Calculations on Al at the Hf position adjacent to Y at the Hf position in Hf1 O2 [Pca2₁, No. 29] (charge -1, spin 1/2, about C1 symmetry, nucleus: Hf with 7 O at 2.06 to 2.22 Å, 3.58 Å from the atom with the most spin) with DD-PBE0 on HSE06 geometries (remark: this charge is never the stable one; the electron may be partly the host's own) yield an atomic spin population (Voronoi partitioning) of -0.001 electrons.